{"formula": "copper", "sg": "No. 225", "case": "germanium atoms randomly occupying copper lattice sites, 2.9 defects per 100 lattice sites", "xc": "PBEsol", "typical nearest-neighbour Ge–Ge separation [Å]": 3.96, "typical shortest Ge–Cu distance for each Ge atom [Å]": 2.52, "typical nearest-neighbour Cu–Cu separation [Å]": 2.51}